First-principles data

Sc4Zr5 [I4/mmm], (100) surface, 9.5 Å film / WC / density of electronic states g(E) within roughly 0.2 eV on either side of the Fermi level 1.533 states/eV per atom
(11-20) CHf6N2 surface [P-31m], thickness t = 11.1 Å / HISS / density of electronic states g(E) within roughly 0.2 eV on either side of the Fermi level 0.557 states/eV per atom
As2LaZn2, (10-11) thin film, ~10 Å thick, indexed on the ordered crystal's axes, outermost Zn replaced by Mg / WC / density of electronic states g(E) within roughly 0.2 eV on either side of the Fermi level 0.434 states/eV per atom
GeY [Pnma] / DFT (r2SCAN) / density of electronic states g(E) within roughly 0.2 eV on either side of the Fermi level 0.421 states/eV per atom
V3CrSe8 [R-3m], sheet, 1 layer / r2SCAN+rVV10 / density of electronic states g(E) within roughly 0.2 eV on either side of the Fermi level 0.508 states/eV per atom / spin polarization near the Fermi level 81.54 % / largest single-site spin moment (m_max) 2.791 Bohr magnetons
(001) Au2CaMg4 surface [P42/mnm], thickness t = 11.1 Å / v2-sregTM (remark: doubtful) / density of electronic states g(E) within roughly 0.2 eV on either side of the Fermi level 0.464 states/eV per atom
CsCl-type AuTm / DFT (PBEsol) / density of electronic states g(E) within roughly 0.2 eV on either side of the Fermi level 4.505 states/eV per atom / average band velocity magnitude at E_F 1.014 10⁵ m/s / spin polarization near the Fermi level -86.18 % / largest single-site spin moment (m_max) 1.337 Bohr magnetons
(11-20) Ni4Pd3 surface [R3m], thickness t = 6.6 Å / DFT (r2SCAN) / density of electronic states g(E) within roughly 0.2 eV on either side of the Fermi level 0.817 states/eV per atom / spin polarization near the Fermi level -62.70 % / largest single-site spin moment (m_max) 1.242 Bohr magnetons
(10-10) AuIn3Ni2Y3 surface [P-62m], thickness t = 19.5 Å / AM05 (remark: doubtful) / density of electronic states g(E) within roughly 0.2 eV on either side of the Fermi level 0.714 states/eV per atom
(100) Au2RhSc surface [I-4m2], thickness t = 4.0 Å / SG4 (remark: doubtful) / density of electronic states g(E) within roughly 0.2 eV on either side of the Fermi level 0.489 states/eV per atom
(11-20) Cu2Ni7 surface [P-31m], thickness t = 8.5 Å / DFT (r2SCAN) / density of electronic states g(E) within roughly 0.2 eV on either side of the Fermi level 0.966 states/eV per atom / spin polarization near the Fermi level -68.25 % / largest single-site spin moment (m_max) 0.863 Bohr magnetons
L10 RhV / r2SCAN+rVV10 / density of electronic states g(E) within roughly 0.2 eV on either side of the Fermi level 1.015 states/eV per atom / average band velocity magnitude at E_F 4.659 10⁵ m/s
(001) In2NiY surface [Cmcm], thickness t = 7.3 Å / hybrid DFT (HSE06) / density of electronic states g(E) within roughly 0.2 eV on either side of the Fermi level 0.632 states/eV per atom
ZrNiSi [I4/mmm], (001) surface, 6.5 Å film / DFT (PBEsol) / density of electronic states g(E) within roughly 0.2 eV on either side of the Fermi level 1.471 states/eV per atom
Zr2Ge [I4/mcm] / MS-B86bl / density of electronic states g(E) within roughly 0.2 eV on either side of the Fermi level 0.500 states/eV per atom
(10-10) CaGaNi2 surface [P63/mmc], thickness t = 10.6 Å / vdW-DF-cx (remark: doubtful) / density of electronic states g(E) within roughly 0.2 eV on either side of the Fermi level 0.796 states/eV per atom
(010) Ca3Cu4Si2 surface [C2/m], thickness t = 8.0 Å / DFT (PBEsol) / density of electronic states g(E) within roughly 0.2 eV on either side of the Fermi level 0.486 states/eV per atom
BaPtIn2 [Cmcm] / DFT (PBEsol) / density of electronic states g(E) within roughly 0.2 eV on either side of the Fermi level 0.442 states/eV per atom
GeMn2 [I4/mmm] / hybrid DFT (HSE06) (remark: doubtful: the cells may be in different spin or electronic states, so their differences needn't come from the stated change) / density of electronic states g(E) within roughly 0.2 eV on either side of the Fermi level 0.396 states/eV per atom / spin polarization near the Fermi level -23.23 % / largest single-site spin moment (m_max) 3.764 Bohr magnetons
(100) NiPtW surface [I4mm], thickness t = 6.8 Å / vdW-DF-cx / density of electronic states g(E) within roughly 0.2 eV on either side of the Fermi level 0.906 states/eV per atom / spin polarization near the Fermi level -9.64 % / largest single-site spin moment (m_max) 0.400 Bohr magnetons
Ca2MnBiO6 [C2/m] / hybrid DFT (HSE06) (remark: not the ground state) / density of electronic states g(E) within roughly 0.2 eV on either side of the Fermi level 0.109 states/eV per atom / spin polarization near the Fermi level 9.22 % / largest single-site spin moment (m_max) 2.976 Bohr magnetons
(110) CoCuPt2 surface [P4/mmm], thickness t = 7.6 Å / DFT-LDA / density of electronic states g(E) within roughly 0.2 eV on either side of the Fermi level 1.247 states/eV per atom / spin polarization near the Fermi level -53.98 % / largest single-site spin moment (m_max) 1.994 Bohr magnetons
(010) InIr surface [C2/m], thickness t = 8.9 Å / DFT (PBEsol) / density of electronic states g(E) within roughly 0.2 eV on either side of the Fermi level 0.749 states/eV per atom
(001) Au3Ca2Pd2 surface [C2/m], thickness t = 12.8 Å / hybrid DFT (HSE06) / density of electronic states g(E) within roughly 0.2 eV on either side of the Fermi level 0.289 states/eV per atom